formula & symmetry & functional & mixing enthalpy with respect to Fm-3m RbCl and Fm-3m CsCl [meV per atom] \\
\hline
ordered Cs₀.₇₅Rb₀.₂₅Cl & Pm-3m, cubic & DFT (LDA) & 9.922 \\